When the (110) surface plane of orthorhombic SrScHf₂N₄ (space group Imma) is calculated with r2SCAN, the surface energy σ is 0.95 J/m^2. We ran r2SCAN on the (210) surface plane of tetragonal NdMnTi₂O₆ (space group P4₂/nmc) and found that its surface energy σ is 1.50 J/m^2. We ran r2SCAN on the (01-11) surface plane of trigonal SnGe₂ (space group P-3m1) and found that its surface energy σ is 0.84 J/m^2. We ran r2SCAN on the (310) surface of Y2Hf4Ga3N3 (space group Cmcm) and found that its surface energy σ is 1.56 J/m^2. We ran r2SCAN+rVV10 on the (110) surface plane of orthorhombic Ge₄TeSe₃ (space group Pmn2₁) and found that its surface energy σ is 0.34 J/m^2. We ran r2SCAN on the (110) surface plane of orthorhombic NbGaSi (space group Fdd2) and found that its surface energy σ is 1.80 J/m^2. We ran r2SCAN on the (301) surface plane of orthorhombic LuHf₂Pt₃Sn₂Bi (space group C222₁) and found that its surface energy σ is 1.66 J/m^2. When the (10-1) surface plane of monoclinic CeZnV₂O₈ (space group C2/m) is calculated with r2SCAN, the surface energy σ is 0.37 J/m^2. When the (111) surface plane of orthorhombic Sc₂NiGa₂ (space group Amm2) (spin-paired calculation) is calculated with r2SCAN, the surface energy σ is 1.35 J/m^2. We ran r2SCAN+rVV10 on the (01-15) surface of InGaTe2 (space group R3m) (remark: may be polar) and found that its surface energy σ is 0.51 J/m^2. When the (111) surface plane of tetragonal Ir₂ZrAl (space group P4/mmm) is calculated with r2SCAN, the surface energy σ is 1.68 J/m^2. When the (201) surface plane of monoclinic W₃GaSi₅ (space group C2) is calculated with r2SCAN, the surface energy σ is 2.04 J/m^2. When the (01-13) surface plane of trigonal IrTe (space group P-3m1) is calculated with r2SCAN+D4 (remark: perhaps lowered by a distortion), the surface energy σ is 0.24 J/m^2. We ran r2SCAN on the (10-2) surface plane of monoclinic LiLa₂SbO₆ (space group P2₁/c) and found that its surface energy σ is 1.05 J/m^2. When the (210) surface plane of pyrite-type ZnS₂ is calculated with r2SCAN, the surface energy σ is 0.39 J/m^2. When the (110) surface plane of B20 CoGe is calculated with r2SCAN, the surface energy σ is 1.17 J/m^2.